Calculated properties

Within LAK on r²SCAN geometries, a Zn atom (neighbours O at 1.89, 1.91, 1.94 and 2.01 Å; nearest metal Ga at 2.86 Å; 3.48 Å from the defect) at an O vacancy (charge +2; the missing O was bonded to 1 In and 3 Zn; nearest metals Zn at 1.8 Å, Zn at 2.7 Å, In at 3.1 Å, Zn at 3.5 Å and Ga at 3.6 Å) in a-InGaZnO (In:Ga:Zn = 2:1:2) (remark: such values missed their lab check; a learned potential made the glass; includes a lasting rearrangement of the glass) is found to have a ⁶⁷Zn C_Q of 20.6 MHz and an asymmetry ηQ of the quadrupole coupling tensor of 0.27.
Within r²SCAN + Boltzmann transport with a constant relaxation time, orthorhombic ScNiSi3 in #65 (r2SCAN structure, axes c < a < b) (remark: this method missed its lab check on Hall coefficients for a constant mean free path; a component's sign depends on the scattering that is assumed; so anisotropic that a polycrystal's value can lie far from the mean) is found to have an ordinary Hall effect (OHE) coefficient in a weak a-axis magnetic field at 295 K (negative for electrons) of -0.648 ×10⁻¹⁰ m³/C, a weak-field ordinary Hall coefficient at 295 K with the magnetic field along the b axis of 2.40 ×10⁻¹⁰ m³/C, a normal Hall coefficient at 295 K in a weak magnetic field parallel to c (negative for n-type conduction) of 0.169 ×10⁻¹⁰ m³/C and a low-field ordinary Hall constant at 295 K, averaged over field directions (positive if hole-like) of 0.641 ×10⁻¹⁰ m³/C.
amorphous InGaZnO4 with one added Cu atom (charge +1, Fermi level at mid-gap, mean over cells' lowest sites) was studied in r²SCAN+rVV10 on r²SCAN geometries (remark: not checked against measurements; a learned potential made the glass), where its heat of solution relative to bulk Cu equals -0.66 eV and its solution energy relative to a free Cu atom equals -4.79 eV.
Within CCSD(T)//PBE0-D3(BJ), the gas-phase reaction LaEtCl2 → LaCl2 + Et (remark: not checked against measurements) is found to have an enthalpy of bond dissociation at 298 K of 267.8 kJ mol⁻¹.
thermal atomic layer deposition of Ru on Ru(0001) from RuF5 and N2H4, with RuF5 dosed first (doses: 10 Pa for 2 s then 100 Pa for 10 s, with 5 s purges) was studied in a mean-field microkinetic model on rev-vdW-DF2 (worse than guessing on published processes) (remark: this model missed its lab check; rests on which adsorbates are assumed to crowd each other; by-products leave only because the model's crowding weakens their binding; the window has gaps; near this end, the outcome rests on a by-product's vapour pressure, which is very unsure), where its lower limit of the ALD temperature window (scanned from 50 to 400 °C) equals 150 °C.
Within DFT (r2SCAN), Ge on Si's site at the Lomer edge dislocation in Si in Fd-3m (Burgers vector 1/2⟨110⟩, line along ⟨110⟩, glide plane (001), core structure: 5/7 ring, one defect per 15.4 Å of line) (remark: the crystal between the cell's cores is strongly sheared) is found to have a shortest interatomic distance from Ge in the bulk crystal (charge state 0) of 2.39 Å, a Lowdin charge of Ge, bulk defect in charge state 0 of -0.08 e and a relaxation volume in the bulk, charge state 0 of 2.2 Å3.
SiI2N(CH3)2 adsorbed on Si-terminated C49-TiSi2(021) (axes a < c < b) was studied in rev-vdW-DF2 (remark: some starts fell apart, so it may be short-lived), where its q_Bader(ads) equals -0.71 e, its work function shift on adsorption at 1 adsorbate per 1.36 nm² equals -0.70 eV and its highest harmonic wavenumber of the adsorbate equals 3040 cm^-1.
F on O's site next to a vacancy of O in α-quartz SiO2 in P3221 (in its lowest form at each charge) was studied in hybrid DFT (HSE06) (remark: not checked against measurements), where its trap level Et − Ev (+/0) equals 4.92 eV, its d(ET − EV)/dp, +1/0 level equals 90 meV/GPa and its d[EC − ε(+1/0)]/dP equals 15 meV/GPa.
Within r²SCAN on r²SCAN+rVV10 geometries, a C atom (in C7H10Pt; bonded to 3 H and C) of reacted Pt(MeCp)Me3 (split into C7H10Pt (on Co) and 2 × CH3 (on Co)) on bare Co(0001) (coverage 1.19 per nm²) (remark: other products may be lower) is found to have a Bader atomic charge q(C) in the electronic ground state of 0.05 e.
aniline adsorbed on bare Ge(100), with buckled dimers (p(2×2)) (coverage 0.78 per nm², intact) was studied in rev-vdW-DF2//r²SCAN+rVV10 (remark: the same calculation in r2SCAN+rVV10 missed its lab check), where its energy of adsorption, negative when adsorption is favorable equals -1.09 eV.
Within B2GP-PLYP-D3(BJ)//ωB97X-D3(BJ), the gas-phase dissociation nPrCHO → CH3CH2CHCHO + H (parent molecule: butanal) (remark: not checked against measurements) is found to have a D_0 of 3.76 eV.
Within r²SCAN+rVV10, a tetragonal BaTiO3(001) thin film (space group P4mm) with palladium (001) top and bottom electrodes shorted together (16 cation planes thick, ending in TiO2 below and BaO above, fcc Pd strained to fit the film, abrupt single-domain model, polarized toward the top interface, at the interface that the polarization points away from) (remark: not checked against measurements) is found to have a number of contacts from film O to electrode Pd, normalized by interface area of 12.7 per nm², a shortest O(film)–Pd(electrode) distance of 2.12 Å, an avg. contact length, film O to electrode Pd of 2.12 Å, a number of contacts from film Ti to electrode Pd, normalized by interface area of 25.4 per nm², a shortest Ti(film)–Pd(electrode) distance of 2.98 Å and an avg. contact length, film Ti to electrode Pd of 2.98 Å.
Within LAK on r²SCAN geometries, an O atom (bonded to 2 In, 1 Ga and 1 Zn; 3.41 Å from the defect) at interstitial H (charge +1; as a hydroxyl; nearest metals In at 2.5 Å, In at 2.6 Å, In at 2.7 Å, In at 2.7 Å and In at 3.0 Å) in a-InGaZnO (In:Ga:Zn = 5:1:3) (remark: such values missed their lab check; a learned potential made the glass) is found to have a ¹⁷O quadrupolar coupling constant C_Q of -3.48 MHz.
charge-compensated La/Ti co-doped polar orthorhombic ZrO2 (Pca2_1) with La on 6.25% and Ti on 3.12% of cation sites and vacancies on 1.56% of O sites (stress-free, one quasi-random Zr29La2TiO63 cell, single domain, axis 1 the long one and 3 along the polarization as counted from fluorite) was studied in DFT-LDA (remark: not checked against measurements), where its elastic tensor component C44 equals 78 GPa, its elastic tensor component C55 equals 75 GPa and its elastic tensor component C66 equals 107 GPa.
the gas-phase dissociative electron attachment e⁻ + GaMe(SH) → Ga(SH) + CH3⁻ was studied in r²SCAN-D4//ωB97X-D3(BJ) (remark: not checked against measurements), where its reaction threshold energy from thermochemistry at 0 K equals 1.30 eV.
Within optB88-vdW//rev-vdW-DF2, the dissociation of adsorbed CH2C(C)CH into adsorbed CH2CC and CH on the Si-terminated (112) surface of tetragonal MoSi2 (remark: the same calculation in rev-vdW-DF2 missed its lab check; the surface itself rearranges) is found to have an activation barrier relative to the adsorbed reactant of 2.08 eV.